formula	case	theory	remark	valence band maximum below the vacuum level [eV]
S2Sn	2D sheet	HSE	-	7.36
BiSbTe3	2D sheet, bilayer, 180° twist, Te above subsurface Te	PBE+D3(BJ)	-	4.79
GaSe	2D sheet, bilayer, 0° twist, Se atop Ga	PBE+D3(BJ)	-	5.46
MoS2	2D sheet, 2L, θ = 180°, S atop S	vdW-DF-cx	-	5.73
Br2Cd	2D sheet, parallel-stacked bilayer with Br directly above non-interfacial Br	PBE+D3	-	7.18
MoTe2	sheet, two layers, parallel, Te over Te	rev-vdW-DF2	-	5.05
MoSTe	2D sheet, bilayer, 0° twist, Te at the hollow site	LDA	doubtful	5.90
BP	sheet, two layers, parallel, B over a hollow	LDA	doubtful	5.26